Computed values

At the binary-encounter-Bethe (BEB) theory on Hartree-Fock orbitals with an ωB97M-V threshold level, gaseous MoO2(NEt2) (name: (diethylamido)dioxomolybdenum) (remark: not checked against measurements; Hartree-Fock's electronic state may differ from DFT's) shows a total ionization cross section at an incident electron energy of 10 eV of 0.161 Å², a total ionization cross section at an incident electron energy of 12 eV of 0.433 Å², a total ionization cross section at an incident electron energy of 15 eV of 1.48 Å², a total ionization cross section at an incident electron energy of 20 eV of 5.11 Å², a total ionization cross section at an incident electron energy of 30 eV of 11.0 Å² and a total ionization cross section at an incident electron energy of 50 eV of 16.5 Å². At the r2SCAN on r2SCAN+rVV10 geometries level, the reaction B-C + H2O → B-OH + H-C of one molecule with one B-C bond in amorphous SiBCN with 8% H (modelled as Si28B24N54C8H10) (mean over 3 typical bonds) (remark: barely checked against measurements; the glass is a bond-switching model; this glass's gap and easiest reactions may be those of defects; probably about 0.2 eV too low, to judge by coupled cluster on molecules; many such bonds gave no path; at some sites a higher saddle may lie on the way) shows a transition state energy E_TS (referenced to the free gas and pristine glass) of 1.34 eV and an E_a (from the molecule's lowest state next to the bond) of 1.76 eV. At the binary-encounter-Bethe (BEB) theory on Hartree-Fock orbitals with an ωB97M-V threshold level, gaseous SnF2 (name: tin difluoride) (remark: not checked against measurements) shows an energy of the electron-impact ionisation cross-section maximum of 93 eV. According to r2SCAN on r2SCAN+rVV10 geometries, one Ar atom in a-SiC:H with 42 at.% H (modeled as Si40C44H60) (lowest-energy site in one cell, centered 2.46 Å from the nearest atom of the pristine glass, shortest contact Ar–H 2.56 Å) (remark: not checked against measurements; the glass is a bond-switching model) has an energy of solution from the gas phase (negative if energetically favourable) of 0.09 eV. According to scalar-relativistic PBE0, an isolated pair of neutral H and Sc atoms (lowest electronic state found, spin-unrestricted) (remark: unlike r2SCAN's) has a net number of unpaired spins at a separation of 0.2 Å of 0.00, a net number of unpaired spins at a separation of 0.25 Å of 0.00, a net number of unpaired spins at a separation of 0.3 Å of 0.00, a net number of unpaired spins at a separation of 0.35 Å of 0.00 and a net number of unpaired spins at a separation of 1.4 Å of 0.00. At the r2SCAN ΔSCF on r2SCAN+rVV10 geometries level, a C atom (in C5MoO5; bonded to O and Mo, and to 2 Ru and Al of the surface) of reacted Mo(CO)6 (split into C5MoO5 (on Al and Ru) and CO (on Al and Ru)) on pristine RuAl(110) (adsorbate coverage of 1.00 per nm²) (remark: not checked against measurements; other products may be lower) shows a C 1s core-level shift (work function of the adsorbate-free surface added) with respect to C bound to O and Mo in gaseous molybdenum hexacarbonyl of -3.64 eV, an initial-state part of the C 1s shift (relative to C bonded to O and Mo in gaseous hexacarbonylmolybdenum, after adding the adsorbate-free surface's work function) of -0.56 eV and a final-state (screening) part of the C 1s shift (relative to C bonded to O and Mo in gaseous hexacarbonylmolybdenum, after adding the adsorbate-free surface's work function) of -3.08 eV. According to HSE06-D3(BJ)//r2SCAN+rVV10, the reaction Al* + F* + C2H6(g) → Al(C2H5)* + HF(g) at a top Al atom (originally bonded to 5 F) on (01-12) surface of α-AlF3 at its pentacoordinate site (simulation cell with a 1.92 nm² cross-section parallel to the surface) (remark: not checked against measurements; a state may be metastable) has a ligand-uptake reaction energy of 2.54 eV. According to optB88-vdW//rev-vdW-DF2, HCN* → CH* + N* on Ni(111) (remark: not checked against measurements) has a surface reaction energy ΔE, each adsorbate in its own cell of 0.04 eV. According to transition-state theory on optB88-vdW//r2SCAN+rVV10, bis(acetylacetonato)dioxomolybdenum adsorbed on a full inhibitor layer of acetylacetone (enol) (bound by Hacac + NH2* → C5H7O2* + NH3; 3.4 per nm²) on non-crystalline Si3N4 with 4.3 surface NH2 and 4.3 surface NH per square nanometer (lateral cell area 1.16 nm², under 10 Pa of gas) (remark: not checked against measurements; crowded by its periodic images; one patch of a glass that a learned potential made; the slab has a lower form; with estimated vibrations) has a log10 of the equilibrium fractional coverage by the intact molecule at 250 °C, ignoring reactions of -2.7. According to r2SCAN+rVV10, a free-standing (111) slab of nonpolar orthorhombic (Pbcn) HfO2 with 5 cation layers (bare slab, Miller indices for a 4.9 × 5.7 × 5.2 Å cell) (remark: this method missed its lab check) has a surface relaxation of the metal-layer spacing d_1,2 compared with the bulk crystal (first layer outermost, mean of both surfaces) of -0.2 % and a surface relaxation of the metal-layer spacing d_2,3 compared with the bulk crystal (first layer outermost, mean of both surfaces) of 0.1 %. At the r2SCAN+rVV10 level, the (21-30) 180° domain wall in wurtzite SiC (kinked IDB*, kink spacing 2½ cells, migrating by kink motion, -2% biaxial strain perpendicular to the polar axis) (remark: not checked against measurements; small changes of the gap are unreliable) shows a calculated band gap E_g (of a single domain, on the supercell's k-mesh) of 2.41 eV, a calculated band gap E_g (with the walls, on the supercell's k-mesh) of 2.55 eV, a valence band maximum relative to that of a single domain of -0.04 eV and a ΔE_CBM (vs. single domain) of 0.10 eV. According to RPBE, ruthenium (No. 194) ((10-10) equi-biaxial tensile straining with free Poisson relaxation perpendicular to the plane) (remark: past the first instability in r2SCAN) has a true stress averaged over the two in-plane directions at ε_biax = 15% of 38.2 GPa and a true stress averaged over the two in-plane directions at ε_biax = 16% of 36.3 GPa. At the transition-state theory on optB88-vdW//r2SCAN+rVV10 level, bis(ethylcyclopentadienyl)ruthenium adsorbed on a full inhibitor layer of (dimethylamino)trimethylsilane (bound by SiMe3(NMe2) + H* → SiC3H9* + C2H7N; 3.4 per nm²), less one molecule per cell, on a-InGaZnO4 with a surface OH coverage of 6.9 per nm² (cell footprint 1.16 nm²) (remark: not checked against measurements; one patch of a glass that a learned potential made; the slab has a lower form; with estimated vibrations) shows an E_a(molecular desorption, 250 °C) in the Arrhenius rate law of 0.90 eV, a decadic logarithm of the molecular desorption rate constant in s⁻¹ at 150 °C of 7.5, a decadic logarithm of the molecular desorption rate constant in s⁻¹ at 250 °C of 9.6 and a decadic logarithm of the molecular desorption rate constant in s⁻¹ at 350 °C of 10.9. According to r2SCAN+rVV10, the etch step (*Ge)2(*GeCl)GeCl + HF(g) → (*Ge)2GeClF + *GeHCl (HF breaking the Ge-Ge dimer bond) on chlorine-passivated Ge(100)-2×1 surface with one chlorine atom on each dimer atom (computational cell spanning 1.28 nm² in the surface plane) (remark: not checked against measurements) has a reactant adsorption energy (negative if bound) of -0.29 eV, an energy change on forming the product from the separated reactants of 0.34 eV and a product energy relative to the separated reactants at the best site found of 0.16 eV. According to r2SCAN+rVV10, AlN(10-10), with one F on each top Al and one H on each top N, after adsorbing 8.6 HF per nm² (simulation cell with a 0.93 nm² cross-section parallel to the surface) (remark: a rebuilt layer, which a real surface needn't reach; from a provisional projection) has an average Al-N back-bond ICOHP before surface modification (bonds that stay intact, surface Al that receives 1 added F) of -5.53 eV and a final-state average ICOHP of the unbroken back bonds to N of surface Al atoms having 1 added F neighbors of -5.45 eV. According to a collision-limit estimate on r2SCAN-D4//PBE0-D3(BJ), the gas-phase reaction ScF3 → ScF2 + F (remark: not checked against measurements) has an upper limit of log10 k∞ (k∞ in s⁻¹) at 200 °C of -55.2, an upper limit of log10 k∞ (k∞ in s⁻¹) at 300 °C of -42.6 and an upper limit of log10 k∞ (k∞ in s⁻¹) at 400 °C of -33.7. At the transition-state theory on r2SCAN+rVV10 level, the reaction Ru(tmm)(CO)3 → Ru(tmm)(CO)2* + CO (Ru(tmm)(CO)3 = tricarbonyl(trimethylenemethane)ruthenium) at a full inhibitor layer of acetylacetone (enol) (bound by Hacac + OH* → C5H7O2* + H2O; 3.1 per nm²), less one molecule per cell, on a-Ta2O5 with a surface OH coverage of 4.7 per nm² (lateral cell area 1.27 nm², under 10 Pa of gas) (remark: not checked against measurements; an unconfirmed saddle; one patch of a glass that a learned potential made; the slab has a lower form; with estimated vibrations) shows a log₁₀ of the net reaction rate per surface site (s⁻¹) at 150 °C, side reactions ignored of -9.7, a log₁₀ of the net reaction rate per surface site (s⁻¹) at 250 °C, side reactions ignored of -7.8 and a log₁₀ of the net reaction rate per surface site (s⁻¹) at 350 °C, side reactions ignored of -6.4. At the transition-state theory on rev-vdW-DF2//r2SCAN+rVV10 level, bis(tert-butylimido)bis(dimethylamido)molybdenum adsorbed on a full inhibitor layer of bis(dimethylamino)dimethylsilane (bound by SiMe2(NMe2)2 + H* → SiC4H12N* + C2H7N; 2.1 per nm²), less one molecule per cell, on amorphous SiO2 with 4.1 OH per nm² (1.45 nm² cell) (remark: not checked against measurements; one patch of a glass that a learned potential made; the reference layer relaxed to a lower form; the slab has a lower form; with estimated vibrations) shows an E_a(molecular desorption, 250 °C) in the Arrhenius rate law of 0.70 eV, a decadic logarithm of the molecular desorption rate constant in s⁻¹ at 150 °C of 11.3 and a decadic logarithm of the molecular desorption rate constant in s⁻¹ at 250 °C of 12.9. At the B3LYP-D4/C-PCM level, the second transition state in the aqueous oxidation of the Si-Si bond of SiH2-SiH2 in the ring SiH2(SiH2)3 (a cluster model of amorphous silicon) by HO2⁻ (3 further explicit waters, etchant at 1 mol/L, multistep oxidation; at this point: Si-Si breaks) shows a Si-Si bond distance (bond to the leaving group) of 3.193 angstrom and a magnitude of the imaginary wavenumber of 66 cm⁻¹. According to DFT-r2SCAN, an extra Li atom in amorphous Ga2O3 (charge +1, mean over cells) (remark: a learned potential made the glass) has a Bader charge on the lithium (Li) atom at the migration transition state of 0.89 e, a M_tot (migration transition state) of 0 μ_B, a nearest-neighbour distance of Li at the migration saddle point of 1.83 angstrom and a glass strain energy at the top of the migration barrier of 1.52 eV. At the ωB97M-V//ωB97X-D3(BJ) level, the gas-phase ion-pair formation e⁻ + In(CH2Ph)Cl2 → InCl2⁻ + CH2Ph⁺ + e⁻ (remark: not checked against measurements) shows a thermodynamic threshold (T = 0 K) of 6.03 eV. According to RPBE//rev-vdW-DF2, Mo5Si3(110)-Si surface carrying an atomic O adlayer (1.01 nm² of surface per periodic cell) (remark: not checked against measurements; the surface itself rearranges) has an E_f per adsorbate at 19.9 nm⁻² (average, referenced to O2(g)) of -2.86 eV. At the RPBE at r2SCAN's lattice level, the Ta–H complex (Ta_Hf–H_i) in HZO (No. 7) (polar orthorhombic phase, alternating Hf and Zr (001) layers, charge state -2, C1 symmetry) shows a hydrogen–tantalum bond distance in the defect center of 1.793 angstrom. At the optB88-vdW//rev-vdW-DF2 level, the IrH(PF3)4 adsorbate on the Al/Ir-terminated IrAl(110) facet (remark: the same calculation in rev-vdW-DF2 missed its lab check) shows an adsorbate binding energy (negative = attractive) of -0.78 eV and a formation energy taking Ir(s), HF(g), PH3(g) and H2(g) as the reference states of -8.92 eV.